Relaxed structures from a DFT study of these cases:
- N on O's site with added H near the interface of amorphous Al2O3 on β-Ga2O3(-201)
- N on O's site near the interface of amorphous Al2O3 on β-Ga2O3(-201)

They can include metastable forms and reference structures, such as a clean host or a free molecule. Learned potentials proposed many of the starting structures, and made any amorphous part.

A periodic cell (Al48Ga60HNO161, charge +2), relaxed in r2SCAN:
271
Lattice="10.5862 0 0 0.3246 10.5813 0 0 0 25.3893" pbc="T T T"
Al 0.472 9.91 0.034
Ga 5.976 8.667 0.13
Ga 3.683 6.649 0.218
Ga 7.835 0.13 0.431
Ga 9.884 2.243 0.355
Ga 1.694 4.228 0.437
O 3.381 4.849 0.825
O 5.449 6.936 0.798
O 0.989 2.666 1.091
O 0.401 5.504 1.08
O 7.605 9.067 1.051
O 4.768 9.947 1.104
O 9.594 0.46 1.19
O 3.886 1.905 1.233
O 6.209 4.006 1.152
O 8.39 6.124 1.165
O 6.655 1.425 1.263
O 2.615 7.683 1.287
O 10.491 8.483 1.316
O 1.853 10.421 1.315
O 8.823 3.375 1.42
Ga 6.465 5.875 2.017
Ga 4.347 3.755 2.078
Ga 2.084 1.596 2.227
Ga 1.042 7.178 2.237
Ga 8.696 8.015 2.189
Ga 3.217 9.271 2.157
Ga 5.074 0.79 2.411
Ga 7.275 2.891 2.473
Ga 9.388 4.939 2.475
Ga 10.845 10.109 2.63
O 4.946 5.302 3.132
O 2.773 3.202 3.171
O 7.129 7.351 3.17
O 3.323 0.387 3.294
O 5.511 2.524 3.33
O 9.895 6.711 3.261
O 7.667 4.633 3.354
O 2.068 6.035 3.434
O 4.286 8.197 3.421
O 1.492 8.832 3.408
O 0.636 1.07 3.502
O 9.267 9.439 3.474
O 6.456 10.264 3.519
O 8.321 1.771 3.617
O 10.517 3.931 3.586
Ga 3.786 6.499 3.93
Ga 5.992 8.539 3.998
Ga 10.012 2.261 4.145
Ga 1.661 4.356 4.054
Ga 7.799 0.1 4.154
Ga 3.191 0.547 5.137
Ga 9.744 6.9 5.119
Ga 5.379 2.666 5.176
Ga 7.555 4.783 5.191
Ga 1.37 8.983 5.235
O 4.883 0.99 5.738
O 9.248 5.233 5.749
O 7.061 3.11 5.78
O 3.658 6.633 5.849
O 0.826 7.317 5.757
O 3.048 9.471 5.764
O 4.228 3.86 5.937
O 1.482 4.509 5.924
O 6.411 5.977 5.946
O 5.862 8.737 5.889
O 7.684 0.28 6.004
O 2.063 1.734 5.968
O 9.864 2.406 6.004
O 8.61 8.072 5.963
O 10.786 10.186 6.002
Ga 2.678 3.278 6.946
Ga 4.844 5.41 6.912
Ga 1.893 6.262 6.917
Ga 7.048 7.511 6.937
Ga 4.093 8.377 6.902
Ga 0.502 1.157 6.976
Ga 8.107 2.041 7.001
Ga 10.29 4.166 6.969
Ga 9.227 9.607 6.986
Ga 6.253 10.502 6.957
O 3.09 5.055 7.947
O 5.275 7.165 7.937
O 9.302 0.805 8.03
O 6.558 1.458 8.039
O 0.922 2.928 7.979
O 8.741 3.574 8.05
O 0.354 5.681 8.015
O 2.527 7.799 7.967
O 7.457 9.255 7.989
O 4.723 9.904 7.991
O 1.522 0.102 8.235
O 3.711 2.234 8.225
O 5.869 4.368 8.234
O 8.069 6.457 8.238
O 10.24 8.571 8.271
Ga 3.234 0.531 8.726
Ga 5.402 2.675 8.756
Ga 7.573 4.783 8.763
Ga 9.775 6.871 8.782
Ga 1.375 8.988 8.76
Ga 0.802 3.09 9.813
Ga 2.894 5.252 9.777
Ga 5.134 7.378 9.766
Ga 7.337 9.401 9.829
Ga 9.173 0.973 9.866
O 4.581 5.722 10.341
O 0.272 1.442 10.429
O 2.484 3.564 10.396
O 6.826 7.733 10.412
O 8.96 9.917 10.518
O 5.865 0.026 10.631
O 3.106 0.698 10.593
O 10.248 4.313 10.6
O 1.781 6.436 10.634
O 3.965 8.519 10.589
O 1.209 9.164 10.637
O 5.335 2.853 10.662
O 7.444 4.875 10.68
O 9.623 7.044 10.667
O 8.042 2.139 10.796
Ga 5.622 4.707 11.481
Ga 1.32 0.335 11.607
Ga 6.427 1.543 11.643
Ga 3.512 2.47 11.599
Ga 8.758 3.741 11.604
Ga 2.429 7.943 11.644
Ga 4.607 10.026 11.592
Ga 0.26 5.853 11.675
Ga 7.87 6.698 11.691
Ga 10.063 8.802 11.669
O 1.986 1.863 12.597
O 4.189 4.03 12.62
O 6.282 6.106 12.63
O 2.83 9.658 12.647
O 10.63 10.383 12.637
O 4.645 1.209 12.654
O 9.101 5.444 12.747
O 8.501 8.232 12.68
O 1.315 4.755 12.831
O 0.648 7.61 12.791
O 5.664 8.946 12.817
O 9.697 2.687 12.875
O 3.436 6.905 12.928
O 6.788 3.337 13.111
N 7.251 0.684 13.253
Ga 0.851 3.065 13.329
H 5.844 3.592 13.252
Ga 9.183 1.001 13.411
Ga 2.99 5.199 13.442
Ga 5.14 7.306 13.438
Ga 7.333 9.355 13.472
Al 4.651 1.08 14.417
Al 2.764 9.715 14.419
O 6.551 1.245 14.498
Al 9.197 5.519 14.564
Al 0.545 7.702 14.614
O 4.441 10.063 14.885
Al 7.11 3.27 14.974
O 1.356 0.29 15.144
O 8.784 3.897 15.136
O 0.224 6.021 15.094
O 9.214 1.126 15.248
O 0.96 2.95 15.165
O 2.958 5.061 15.248
O 2.143 8.254 15.181
O 3.716 2.271 15.346
O 5.731 4.442 15.277
O 8.006 6.626 15.294
O 5.33 7.332 15.293
O 7.302 9.372 15.332
O 9.962 8.798 15.456
Al 6.416 6.04 15.922
Al 2.02 1.71 15.968
Al 9.977 2.809 16.087
Al 4.109 3.903 16.13
Al 7.209 0.569 16.188
Al 5.53 8.984 16.185
Al 10.479 10.422 16.245
Al 1.436 5.211 16.437
Al 8.442 8.147 16.375
O 7.278 2.403 16.553
O 5.568 0.141 16.932
Al 2.31 8.358 17.003
O 0.124 1.472 17.162
O 10.611 4.196 17.155
O 1.497 6.813 17.346
O 3.944 9.048 17.262
O 8.712 10.426 17.321
O 2.681 4.187 17.402
O 6.893 5.259 17.415
O 6.742 8.061 17.361
O 2.644 1.076 17.548
O 1.048 9.557 17.451
O 5.051 3.51 17.723
O 9.303 7.134 17.685
Al 4.093 0.13 17.917
Al 6.869 3.393 18.029
Al 1.101 0.515 18.316
Al 8.237 5.858 18.367
Al 0.32 7.359 18.722
Al 3.771 4.105 18.762
O 8.503 4.101 18.797
Al 10.269 4.034 18.877
Al 7.804 0.45 18.96
O 6.679 1.864 19.09
Al 6.639 8.178 19.15
O 4.423 0.406 19.645
O 10.67 5.687 19.551
O 2.101 7.878 19.607
O 4.149 5.543 19.681
O 7.519 6.711 19.734
O 4.931 8.295 19.719
O 0.502 2.815 19.839
O 7.555 9.542 19.755
O 10.303 8.544 19.922
O 1.19 0.147 19.964
O 9.164 0.637 19.967
O 3.487 2.889 20.005
Al 3.597 7.155 20.149
Al 5.25 2.043 20.253
Al 1.953 3.02 20.845
Al 1.248 9.07 20.849
Al 4.445 9.684 20.799
O 5.836 3.69 20.924
Al 9.088 9.53 20.934
Al 10.558 1.222 20.955
Al 5.036 5.266 21.339
Al 0.325 5.762 21.313
Al 7.998 6.441 21.429
O 1.67 4.614 21.668
O 9.244 5.174 21.832
O 4.09 6.824 21.823
O 2.937 9.384 21.755
O 5.446 1.437 21.942
O 10.633 10.175 21.949
O 1.574 1.777 21.974
O 0.915 7.272 21.988
O 8.664 7.975 21.951
O 6.408 6.205 22.082
O 5.566 9.28 22.088
O 9.515 2.164 22.254
O 8.166 10.495 22.339
Al 5.623 3.092 22.749
O 4.294 4.347 22.733
Al 6.179 0.032 22.758
Al 5.49 7.609 22.845
Al 8.902 3.685 22.915
Al 9.272 0.61 23.246
Al 2.664 4.728 23.171
O 7.198 3.668 23.48
Al 3.107 9.379 23.557
Al 1.746 1.689 23.703
Al 0.987 7.336 23.727
Al 8.632 8.255 23.704
O 6.924 7.927 24.007
O 3.063 0.498 24.101
O 2.073 3.379 24.156
O 2.201 6.1 24.214
O 9.877 7.005 24.243
O 4.273 8.133 24.195
O 1.531 8.919 24.259
O 0.244 0.996 24.375
O 5.276 2.38 24.392
O 9.762 4.112 24.421
O 9.42 9.696 24.425
O 6.208 10.469 24.508
O 8.266 1.648 24.681
Al 4.493 0.942 25.148
Al 6.816 2.855 25.144
Al 9.586 5.629 25.304

A periodic cell (Al48Ga60HNO161, charge +1, net moment 1 μB), relaxed in r2SCAN:
271
Lattice="10.5862 0 0 0.3246 10.5813 0 0 0 25.3893" pbc="T T T"
Al 0.473 9.922 0.031
Ga 5.975 8.672 0.124
Ga 3.685 6.65 0.216
Ga 9.886 2.248 0.349
Ga 7.837 0.135 0.423
Ga 1.698 4.228 0.439
O 3.385 4.848 0.825
O 5.453 6.934 0.788
O 7.609 9.068 1.039
O 0.992 2.666 1.088
O 0.406 5.506 1.075
O 4.77 9.945 1.101
O 9.597 0.463 1.184
O 3.888 1.905 1.232
O 6.211 4.009 1.152
O 8.393 6.123 1.16
O 6.656 1.424 1.26
O 2.615 7.683 1.282
O 10.493 8.483 1.311
O 1.855 10.421 1.313
O 8.82 3.376 1.411
Ga 6.463 5.872 2.015
Ga 4.347 3.751 2.08
Ga 2.084 1.593 2.226
Ga 1.043 7.176 2.238
Ga 8.696 8.013 2.182
Ga 3.218 9.268 2.158
Ga 5.073 0.784 2.411
Ga 7.275 2.887 2.474
Ga 9.385 4.935 2.475
Ga 10.845 10.104 2.627
O 4.946 5.298 3.129
O 2.772 3.198 3.168
O 7.128 7.348 3.157
O 3.321 0.38 3.292
O 5.509 2.518 3.328
O 9.896 6.705 3.255
O 7.668 4.628 3.354
O 2.071 6.024 3.427
O 4.289 8.184 3.413
O 1.49 8.824 3.403
O 0.636 1.065 3.494
O 9.264 9.434 3.462
O 6.457 10.251 3.509
O 8.325 1.76 3.604
O 10.521 3.921 3.574
Ga 3.786 6.489 3.938
Ga 5.991 8.528 4
Ga 7.797 0.092 4.149
Ga 10.013 2.253 4.145
Ga 1.662 4.348 4.059
Ga 3.185 0.528 5.142
Ga 9.746 6.88 5.119
Ga 5.372 2.649 5.178
Ga 7.554 4.765 5.197
Ga 1.369 8.961 5.237
O 4.883 0.966 5.719
O 9.254 5.21 5.733
O 0.833 7.29 5.743
O 3.052 9.442 5.745
O 7.062 3.085 5.76
O 4.221 3.84 5.941
O 1.482 4.489 5.926
O 6.404 5.959 5.937
O 3.658 6.609 5.851
O 8.605 8.05 5.949
O 5.86 8.711 5.885
O 7.68 0.258 5.994
O 2.056 1.717 5.966
O 9.862 2.388 5.998
O 10.783 10.169 5.986
Ga 4.844 5.388 6.924
Ga 1.891 6.237 6.928
Ga 7.048 7.483 6.941
Ga 4.088 8.354 6.909
Ga 0.496 1.137 6.983
Ga 8.102 2.024 7
Ga 2.669 3.256 6.961
Ga 10.283 4.145 6.976
Ga 9.226 9.587 6.977
Ga 6.246 10.478 6.953
O 5.268 7.136 7.947
O 9.299 0.78 8.012
O 6.546 1.437 8.013
O 0.908 2.907 7.989
O 8.729 3.565 8.023
O 3.088 5.027 7.96
O 0.348 5.661 8.006
O 2.519 7.778 7.952
O 7.455 9.221 7.975
O 4.707 9.886 7.964
O 1.527 0.07 8.217
O 3.71 2.201 8.215
O 5.88 4.341 8.221
O 8.07 6.423 8.227
O 10.244 8.543 8.245
Ga 3.232 0.503 8.741
Ga 5.397 2.656 8.745
Ga 7.576 4.755 8.804
Ga 9.772 6.85 8.78
Ga 1.373 8.963 8.763
Ga 0.76 3.063 9.839
Ga 2.897 5.188 9.805
Ga 5.123 7.308 9.791
Ga 7.332 9.339 9.818
Ga 9.16 0.951 9.856
O 0.269 1.386 10.41
O 2.463 3.498 10.391
O 4.591 5.644 10.362
O 6.819 7.68 10.412
O 8.959 9.878 10.487
O 6.109 10.532 10.515
O 3.088 0.657 10.601
O 5.323 2.797 10.648
O 10.189 4.271 10.615
O 1.776 6.376 10.64
O 3.951 8.463 10.587
O 1.217 9.116 10.626
O 8 2.163 10.653
O 7.419 4.873 10.693
O 9.63 7.02 10.65
Ga 6.418 1.427 11.505
Ga 5.583 4.591 11.545
Ga 1.325 0.297 11.608
Ga 3.495 2.419 11.631
Ga 4.588 9.975 11.611
Ga 8.685 3.678 11.682
Ga 0.238 5.796 11.677
Ga 7.874 6.658 11.684
Ga 2.418 7.893 11.656
Ga 10.061 8.761 11.67
O 4.691 1.171 12.64
O 1.981 1.818 12.631
O 4.127 3.977 12.613
O 10.699 10.303 12.64
O 6.288 6.041 12.678
O 8.499 8.181 12.67
O 2.854 9.625 12.654
N 7.467 0.511 12.826
O 9.745 2.604 12.823
O 1.294 4.71 12.841
O 9.124 5.469 12.757
O 0.669 7.572 12.78
O 5.66 8.897 12.808
O 3.448 6.858 12.922
O 7.074 3.561 13.05
H 6.943 4.533 13.186
Ga 9.22 0.935 13.361
Ga 0.841 3.027 13.383
Ga 2.967 5.163 13.442
Ga 7.335 9.362 13.425
Ga 5.139 7.272 13.468
Al 4.664 1.202 14.44
Al 2.786 9.761 14.425
Al 9.205 5.555 14.579
Al 0.569 7.704 14.599
O 6.33 1.607 14.844
O 4.452 10.152 14.903
Al 7.082 3.242 15.002
O 8.761 3.94 15.088
O 0.24 6.034 15.108
O 1.316 0.29 15.152
O 9.123 1.041 15.196
O 0.835 2.95 15.215
O 2.166 8.275 15.16
O 3.591 2.319 15.342
O 5.756 4.475 15.309
O 2.939 5.068 15.251
O 8.02 6.674 15.314
O 5.336 7.359 15.311
O 7.273 9.452 15.28
O 9.975 8.795 15.423
Al 1.936 1.739 15.989
Al 6.442 6.079 15.96
Al 7.229 0.643 16.136
Al 4.105 3.91 16.111
Al 9.777 2.809 16.164
Al 5.546 9.05 16.169
Al 10.484 10.413 16.195
Al 1.414 5.201 16.443
Al 8.452 8.239 16.393
O 7.702 2.488 16.724
O 5.615 0.137 17.033
Al 2.325 8.359 16.972
O 0.07 1.439 17.153
O 10.562 4.209 17.189
O 1.519 6.817 17.348
O 6.75 8.079 17.341
O 3.943 9.071 17.251
O 8.691 10.345 17.279
O 2.692 4.201 17.415
O 6.925 5.288 17.45
O 1.034 9.524 17.448
O 2.606 1.076 17.552
O 5.099 3.499 17.707
O 9.32 7.192 17.699
Al 4.084 0.155 17.915
Al 6.948 3.436 18.088
Al 1.066 0.489 18.3
Al 8.26 5.919 18.386
Al 3.812 4.112 18.743
Al 0.341 7.408 18.708
Al 7.795 0.456 18.908
Al 10.265 4.082 18.912
O 8.506 4.194 18.924
O 6.692 1.888 19.117
Al 6.634 8.219 19.127
O 10.699 5.733 19.56
O 2.108 7.899 19.623
O 4.403 0.434 19.655
O 4.177 5.557 19.669
O 7.516 6.77 19.739
O 4.929 8.321 19.71
O 7.551 9.57 19.752
O 9.159 0.653 19.932
O 0.495 2.845 19.853
O 10.311 8.569 19.932
O 1.183 0.166 19.958
O 3.501 2.918 20.005
Al 3.609 7.167 20.13
Al 5.256 2.054 20.252
Al 1.96 3.042 20.834
Al 4.437 9.704 20.794
Al 10.549 1.25 20.931
O 5.844 3.706 20.934
Al 1.25 9.095 20.852
Al 9.083 9.56 20.915
Al 5.045 5.283 21.334
Al 0.338 5.798 21.314
Al 8.003 6.471 21.421
O 1.678 4.637 21.67
O 9.255 5.208 21.84
O 4.098 6.843 21.811
O 2.935 9.412 21.762
O 5.442 1.456 21.949
O 10.628 10.21 21.942
O 1.582 1.8 21.967
O 0.922 7.3 22.003
O 8.669 8.002 21.951
O 6.417 6.22 22.082
O 5.562 9.299 22.084
O 9.513 2.186 22.245
O 8.165 10.521 22.332
Al 5.629 3.111 22.748
O 4.303 4.372 22.74
Al 6.178 0.049 22.75
Al 5.493 7.626 22.834
Al 8.908 3.711 22.904
Al 9.275 0.628 23.232
Al 2.669 4.741 23.169
O 7.206 3.685 23.483
Al 3.113 9.395 23.558
Al 1.749 1.703 23.692
Al 0.993 7.352 23.737
Al 8.637 8.268 23.701
O 6.926 7.942 24.001
O 3.067 0.514 24.102
O 2.077 3.392 24.154
O 2.211 6.113 24.216
O 9.881 7.019 24.248
O 4.278 8.146 24.191
O 1.537 8.935 24.264
O 0.248 1.012 24.369
O 5.283 2.397 24.394
O 9.767 4.123 24.417
O 9.424 9.71 24.417
O 6.21 10.482 24.503
O 8.268 1.657 24.679
Al 4.5 0.957 25.143
Al 6.826 2.867 25.142
Al 9.591 5.637 25.302

A periodic cell (Al48Ga60HNO161, charge +1, net moment 1 μB), relaxed in r2SCAN:
271
Lattice="10.5862 0 0 0.3246 10.5813 0 0 0 25.3893" pbc="T T T"
Al 0.514 9.907 0.02
Ga 6.015 8.654 0.106
Ga 3.73 6.64 0.231
Ga 9.928 2.241 0.33
Ga 7.878 0.122 0.421
Ga 1.754 4.229 0.375
O 3.433 4.838 0.81
O 5.496 6.927 0.786
O 1.042 2.666 1.028
O 0.464 5.499 1.044
O 7.648 9.052 1.016
O 8.436 6.11 1.147
O 4.804 9.944 1.088
O 9.638 0.458 1.159
O 3.91 1.894 1.242
O 6.229 4.013 1.177
O 6.702 1.42 1.264
O 2.646 7.682 1.271
O 10.524 8.482 1.301
O 1.887 10.42 1.3
O 8.8 3.367 1.354
Ga 6.48 5.869 2.039
Ga 4.366 3.753 2.096
Ga 2.107 1.601 2.213
Ga 1.07 7.177 2.234
Ga 8.726 8.012 2.182
Ga 3.24 9.27 2.166
Ga 5.086 0.787 2.436
Ga 7.29 2.889 2.507
Ga 9.392 4.942 2.472
Ga 10.872 10.108 2.618
O 4.956 5.307 3.142
O 2.782 3.207 3.161
O 9.914 6.714 3.245
O 7.151 7.355 3.157
O 3.335 0.38 3.293
O 5.521 2.522 3.333
O 7.683 4.637 3.351
O 2.092 6.031 3.418
O 4.314 8.184 3.405
O 1.514 8.833 3.399
O 9.286 9.446 3.446
O 0.654 1.08 3.469
O 10.538 3.915 3.532
O 6.485 10.247 3.498
O 8.358 1.758 3.591
Ga 3.797 6.502 3.96
Ga 6.009 8.532 4.016
Ga 1.669 4.36 4.057
Ga 7.818 0.097 4.158
Ga 10.037 2.26 4.154
Ga 3.17 0.56 5.148
Ga 9.731 6.925 5.116
Ga 5.355 2.686 5.192
Ga 7.54 4.81 5.203
Ga 1.362 8.994 5.239
O 4.874 0.994 5.702
O 7.057 3.119 5.729
O 9.25 5.245 5.701
O 0.823 7.322 5.73
O 3.046 9.472 5.744
O 2.034 1.758 5.949
O 4.197 3.884 5.926
O 1.467 4.525 5.918
O 6.383 6.008 5.926
O 3.642 6.647 5.859
O 8.584 8.1 5.936
O 5.845 8.748 5.892
O 7.668 0.297 5.99
O 9.855 2.426 5.99
O 10.772 10.209 5.973
Ga 4.824 5.429 6.933
Ga 1.87 6.279 6.938
Ga 4.07 8.399 6.934
Ga 0.481 1.179 6.988
Ga 8.079 2.072 7
Ga 2.648 3.296 6.964
Ga 10.264 4.19 6.971
Ga 7.025 7.536 6.953
Ga 9.207 9.635 6.983
Ga 6.227 10.528 6.963
O 9.287 0.824 7.998
O 6.512 1.498 7.992
O 0.887 2.953 7.986
O 8.697 3.627 7.989
O 3.067 5.072 7.967
O 0.318 5.713 7.993
O 5.242 7.176 7.964
O 2.491 7.828 7.954
O 7.43 9.282 7.986
O 4.686 9.94 7.974
O 1.515 0.118 8.222
O 3.685 2.238 8.199
O 5.856 4.374 8.195
O 8.049 6.474 8.201
O 10.226 8.587 8.236
Ga 3.215 0.555 8.772
Ga 5.364 2.703 8.773
Ga 7.541 4.811 8.792
Ga 9.74 6.9 8.78
Ga 1.348 9.016 8.768
Ga 9.135 0.999 9.844
Ga 0.732 3.125 9.84
Ga 2.898 5.238 9.823
Ga 5.094 7.346 9.824
Ga 7.27 9.44 9.839
O 0.237 1.449 10.413
O 2.425 3.561 10.407
O 4.582 5.683 10.416
O 6.781 7.768 10.418
O 8.929 9.931 10.474
O 5.761 0.073 10.564
O 3.058 0.733 10.632
O 7.97 2.217 10.568
O 5.214 2.865 10.636
O 10.133 4.33 10.575
O 1.749 6.427 10.642
O 9.583 7.08 10.645
O 3.925 8.544 10.583
O 1.172 9.19 10.63
O 7.391 4.976 10.652
Ga 1.275 0.379 11.633
Ga 6.4 1.604 11.582
Ga 8.618 3.74 11.62
Ga 10.736 5.861 11.642
Ga 2.373 7.982 11.623
Ga 4.567 10.074 11.628
Ga 3.464 2.496 11.664
Ga 5.6 4.638 11.678
Ga 7.801 6.705 11.698
Ga 10.001 8.837 11.674
O 1.91 1.907 12.643
O 6.858 3.363 12.604
O 4.675 1.298 12.734
O 4.043 4.069 12.681
O 6.229 6.142 12.695
O 8.448 8.241 12.665
O 2.81 9.714 12.66
O 10.634 10.39 12.657
N 7.422 0.556 12.848
O 1.159 4.761 12.793
O 9.002 5.471 12.759
O 0.604 7.621 12.754
O 5.591 8.998 12.833
O 9.628 2.698 12.864
O 3.375 6.967 12.905
Ga 2.815 5.288 13.306
Ga 9.145 1.019 13.404
Ga 0.743 3.09 13.398
Ga 5.077 7.352 13.443
Ga 7.283 9.413 13.431
H 6.883 3.301 13.571
Al 2.738 9.854 14.425
Al 4.652 1.401 14.542
Al 8.946 5.553 14.588
Al 0.468 7.739 14.552
O 4.384 10.33 14.964
O 2.592 5.205 15.127
O 10.597 6.088 15.09
O 2.082 8.34 15.118
O 1.224 0.346 15.152
O 6.209 1.982 15.236
O 0.665 3.012 15.236
O 9.014 1.103 15.263
O 3.413 2.458 15.3
O 8.424 3.986 15.271
O 7.908 6.853 15.253
O 5.204 7.542 15.278
O 7.178 9.593 15.283
O 9.928 8.865 15.378
O 5.444 4.755 15.538
Al 3.796 4.138 15.841
Al 1.798 1.803 16.024
Al 6.35 6.386 16.064
Al 5.462 9.183 16.121
Al 7.209 0.741 16.188
Al 9.581 2.819 16.219
Al 10.476 10.446 16.164
Al 6.756 3.624 16.261
Al 1.178 5.308 16.334
Al 8.443 8.329 16.382
Al 2.277 8.381 16.915
O 5.59 0.129 17.139
O 0.062 1.46 17.157
O 7.884 2.429 17.203
O 10.503 4.265 17.224
O 7.127 5.273 17.231
O 3.878 9.097 17.247
O 8.663 10.229 17.247
O 1.462 6.84 17.297
O 6.665 7.985 17.292
O 2.913 4.255 17.377
O 0.994 9.529 17.444
O 2.565 1.107 17.556
O 9.316 7.224 17.692
Al 4.013 0.149 17.941
O 5.549 3.389 17.902
Al 1.029 0.482 18.315
Al 8.325 5.873 18.323
Al 4.083 4.045 18.648
Al 0.348 7.405 18.689
Al 7.874 0.289 18.897
Al 7.072 3.211 18.927
Al 10.326 4.077 18.951
O 8.567 4.227 19.126
Al 6.644 8.135 19.096
O 6.741 1.545 19.429
O 4.318 5.52 19.588
O 10.752 5.731 19.556
O 2.155 7.832 19.624
O 4.324 0.364 19.7
O 7.515 6.672 19.688
O 4.954 8.253 19.697
O 7.645 9.41 19.734
O 0.571 2.802 19.816
O 9.264 0.574 19.871
O 3.603 2.897 19.949
O 1.254 0.105 19.96
O 10.365 8.521 19.951
Al 3.65 7.072 20.095
Al 5.193 1.905 20.286
O 6.064 3.68 20.576
Al 2.048 3.016 20.777
Al 4.43 9.596 20.791
Al 0.036 1.192 20.926
Al 1.306 9.031 20.859
Al 9.141 9.494 20.924
Al 5.201 5.211 21.201
Al 0.415 5.781 21.305
Al 8.077 6.425 21.371
O 1.777 4.622 21.605
O 9.334 5.177 21.837
O 4.165 6.731 21.781
O 2.962 9.34 21.788
O 1.654 1.789 21.934
O 8.719 7.95 21.945
O 10.672 10.175 21.941
O 5.453 1.472 22.004
O 0.981 7.277 22.01
O 6.497 6.156 22.052
O 5.602 9.255 22.057
O 9.558 2.153 22.21
O 8.199 10.496 22.295
O 4.416 4.236 22.544
Al 6.215 0.004 22.734
Al 5.545 7.565 22.811
Al 5.682 3.028 22.875
Al 8.97 3.678 22.892
Al 2.803 4.733 23.082
Al 9.313 0.597 23.217
O 7.257 3.649 23.471
Al 3.156 9.369 23.576
Al 1.809 1.695 23.667
Al 1.057 7.314 23.744
Al 8.687 8.22 23.699
O 6.968 7.904 23.98
O 3.118 0.497 24.094
O 2.194 3.391 24.092
O 2.306 6.076 24.169
O 9.939 6.983 24.24
O 4.33 8.112 24.17
O 0.298 0.998 24.337
O 1.583 8.903 24.274
O 9.825 4.089 24.405
O 9.464 9.681 24.395
O 5.341 2.388 24.482
O 6.245 10.459 24.484
O 8.31 1.626 24.655
Al 4.537 0.918 25.176
Al 6.91 2.847 25.221
Al 9.639 5.607 25.299
